Computed values

Calculations on cubic LaYMgIn (F4̄3m) with r2SCAN yield a bare intraband plasma frequency ħω_p of 2.53 eV, an energy of the lowest-lying plasmon of 11.62 eV, a solar-weighted absorptance of an optically thick sample of 43 %, a light transmittance τ_v of a 10 nm layer of 20 % and a mean imaginary part of the interband dielectric function from 800 to 2500 nm of 30. Calculations on NaW2O5(AsO4) (P212121) with r2SCAN yield a V_zz(Na) of -0.98 ×10²¹ V/m², a sodium electric field gradient (EFG) asymmetry parameter of 0.90, a Na quadrupolar coupling magnitude of 2.47 MHz, a highest Na NQR frequency of 1.39 MHz, a V_zz(As) of 5.43 ×10²¹ V/m² and an arsenic electric field gradient (EFG) asymmetry parameter of 0.75. With r2SCAN+rVV10, we obtain for monoclinic TaTeS (P2₁/m) an intensity reflection coefficient at 450 nm of 30 %, an intensity reflection coefficient at 550 nm of 33 %, an intensity reflection coefficient at 633 nm of 37 % and an intensity reflection coefficient at 650 nm of 38 %. With r2SCAN, we obtain for orthorhombic Sc₅Zr (Amm2) a density of electronic states at ε_F of 1.12 per eV per atom. Calculations on Ni4Zn (I4/m) with r2SCAN yield a plasma frequency of 5.56 eV, a v_F,rms of 4.14 ×10⁵ m/s, a ρ_0 × λ of 9.26 ×10⁻¹⁶ Ω m², an ω_p,min of 5.55 eV, a max. plasma freq. of 5.60 eV and a figure of merit ρλ along the optimal transport axis of 8.22 ×10⁻¹⁶ Ω m². Calculations on tetragonal YZr₈ (I4/mmm) with r2SCAN yield a number of electrons in occupied 4d states per Y atom of 2.3, a barycentre of the filled part of the Y 4d band referenced to the Fermi energy of -1.37 eV, a number of electrons in occupied 4d states per Zr atom of 3.1 and a barycentre of the filled part of the Zr 4d band referenced to the Fermi energy of -1.37 eV. With r2SCAN, we obtain for orthorhombic CrPt₆Cu₅ (Immm) (remark: metallic, and in good metals electrons carry most of the heat) a ratio of bulk to shear moduli (K/G) of 2.87, a v_l of 4.46 km/s, a transverse speed of sound of 2.17 km/s, a mean sound velocity v_m of 2.44 km/s, a θ_D of 305 K and a minimum lattice thermal conductivity κ_min of 0.86 W/m·K. With r2SCAN, we obtain for Ti5Co4Ir (P4/mmm) an average Bader volume of Ti of 9.7 Å³, an average Bader volume of Co of 16.7 Å³ and an average Bader volume of Ir of 21.3 Å³. With r2SCAN, we obtain for rhombohedral AgAlO₂ (R3m) a V_zz(Ag) of -11.0 ×10²¹ V/m², a silver electric field gradient (EFG) asymmetry parameter of 0.00, a V_zz(Al) of 0.99 ×10²¹ V/m², an aluminum electric field gradient (EFG) asymmetry parameter of 0.00, an Al quadrupolar coupling magnitude of 3.52 MHz and a highest Al NQR frequency of 1.06 MHz. Calculations on orthorhombic BaAgAu₁₀ (Pmmm) with r2SCAN yield an average Bader volume of Ba of 24.7 Å³, an average Bader volume of Ag of 21.5 Å³ and an average Bader volume of Au of 20.6 Å³. Calculations on SrMgIn3 (I-4m2) with r2SCAN yield a plasma frequency of 4.32 eV, a v_F,rms of 9.38 ×10⁵ m/s, a ρ_0 × λ of 25.3 ×10⁻¹⁶ Ω m², an ω_p,min of 3.10 eV, a max. plasma freq. of 4.82 eV and a figure of merit ρλ along the optimal transport axis of 20.7 ×10⁻¹⁶ Ω m². With r2SCAN, we obtain for orthorhombic LiMgN a 44 component of the elastic stiffness tensor in Voigt notation of 69.8 GPa, a 55 component of the elastic stiffness tensor in Voigt notation of 76.9 GPa and a 66 component of the elastic stiffness tensor in Voigt notation of 125 GPa. Calculations on monoclinic C₄H₈N₁₀O₄ (P2₁/c) with r2SCAN+rVV10 yield a number of electrons in occupied 2p states per N atom of 3.1 and a band center ε_2p − E_VBM of occupied N states of -5.04 eV. With r2SCAN, we obtain for monoclinic RhZn (C2/m) a ratio of absorption cross-section to particle volume for a small sphere suspended in water at wavelengths of 400 to 700 nm of 15 μm²/μm³ and a ratio of absorption cross-section to particle volume for a small sphere suspended in water at wavelengths of 700 to 1350 nm of 4.0 μm²/μm³. Calculations on Cu2P8Se3I2 (Pbcm) with r2SCAN+rVV10 yield a ⟨q_Bader⟩(Cu) of 0.36 e, a ⟨q_Bader⟩(P) of 0.09 e, a ⟨q_Bader⟩(Se) of -0.20 e and a ⟨q_Bader⟩(I) of -0.43 e. With HSE06, we obtain for P2N6H10S (P21/c) a computed band gap of 5.65 eV. Calculations on tetragonal ScHfRh (P4/nmm) with r2SCAN yield a real part of the dielectric constant at a wavelength of 633 nm of 1.7 and an Im(ε) at 633 nm of 19. Calculations on monoclinic Ba₂RhAu (P2₁/m) with r2SCAN yield an average Bader volume of Ba of 29.0 Å³, an average Bader volume of Rh of 31.6 Å³ and an average Bader volume of Au of 33.2 Å³. Calculations on monoclinic Zn₂MnTe₃ (Cc) with r2SCAN+rVV10 shifted to the HSE06 gap yield a RI at 589 nm (vibration direction 12° from a) of 2.92, a refractive index at 589 nm in a direction 12° from the b axis of 2.93 and a refractive index at 589 nm normal to the ab plane of 2.94. With r2SCAN, we obtain for Y2Ni12Si7 (P-6) a worst-axis resistivity scaling figure of merit ρ_0 × λ of 40.2 ×10⁻¹⁶ Ω m². With r2SCAN shifted to the HSE06 gap, we obtain for monoclinic SrY₂PtO₆ (P2₁/c) a long-wavelength index of refraction of 2.07, an ε_∞ of 4.30, a refractive index at 589 nm of 2.13, a birefringence in the long-wavelength limit of 0.028, a birefringence Δn at 589 nm of 0.026 and a reciprocal dispersive power of 29. Calculations on tetragonal BaTiPdAs₂ (I4̄m2) with r2SCAN yield a modulus of rigidity of 29.3 GPa, a Young modulus of 76.6 GPa, a negative ratio of transverse to axial strain of 0.31, a ρ of 6.36 g/cm3, a bulk modulus (K) of 65.2 GPa and a universal anisotropy index A^U of 0.26. Calculations on DyRh3B2 (P6/mmm) with r2SCAN yield an interband contribution to ε_2 at 3 eV of 13 and an interband contribution to ε_2 at 5 eV of 8.2. With r2SCAN shifted to the HSE06 gap, we obtain for orthorhombic BaB₂Se₆ (Cmce) a long-wavelength index of refraction of 2.40, an ε_∞ of 5.76, a refractive index at 589 nm of 2.55, a birefringence in the long-wavelength limit of 0.071, a birefringence Δn at 589 nm of 0.096 and a direct absorption onset at α = 1 μm⁻¹ of 2.94 eV. With r2SCAN, we obtain for monoclinic La₂AuS₄ (P2₁/c) a hole effective mass at 8° from the normal to the ab plane of 1.1 mₑ, a m_h* (∥ b) of 2.0 mₑ and a hole effective mass m_h* at 8° from [100] of 2.2 mₑ. Calculations on rutile MoO2 (P42/mnm) with r2SCAN+U yield a V_zz(Mo) of 10.7 ×10²¹ V/m², a molybdenum electric field gradient (EFG) asymmetry parameter of 0.96, a Mo quadrupolar coupling magnitude of 5.69 MHz, a highest Mo NQR frequency of 1.51 MHz, a V_zz(O) of 1.02 ×10²¹ V/m² and an oxygen electric field gradient (EFG) asymmetry parameter of 0.49. Calculations on monoclinic Tl₂CrHf₂S₆ (C2/m) with HSE06 yield a computed band gap of 1.20 eV. With r2SCAN, we obtain for tetragonal CuGaSnS₄ (I4̄) an energy above the hull (EAH) of 32 meV per atom, a cohesive energy (E_coh) of 3.70 eV atom⁻¹, a ρ of 4.10 g/cm3 and a heat of formation with spin-orbit effects included of -0.584 eV atom⁻¹. Calculations on orthorhombic Y₄SiSe₃ (Cmmm) with r2SCAN yield a plasma frequency of 4.04 eV, a v_F,rms of 6.62 ×10⁵ m/s, a ρ_0 × λ of 21.1 ×10⁻¹⁶ Ω m², an ω_p,min of 3.93 eV, a max. plasma freq. of 4.13 eV and a figure of merit ρλ along the optimal transport axis of 20.6 ×10⁻¹⁶ Ω m². With r2SCAN, we obtain for tetragonal YMg₃Zn₄ (P4/mmm) a CIE 1976 lightness of 86, an a* value of 0.00, a color parameter b* of 1 and a CIELAB chroma C* of 1. Calculations on cubic Y₃SnC (Pm3̄m) with r2SCAN yield a V_zz(Y) of -24.3 ×10²¹ V/m², an yttrium electric field gradient (EFG) asymmetry parameter of 0.00, a V_zz(Sn) of 0.00 ×10²¹ V/m² and a V_zz(C) of 0.00 ×10²¹ V/m². With r2SCAN+rVV10, we obtain for monoclinic C₇H₆O₂S₅ (P2₁) a m_h* (∥ b) of 4.4 mₑ, a hole eff. mass (2° from bc-plane normal) of 11 mₑ and a hole effective mass at 2° from the c axis of 28 mₑ.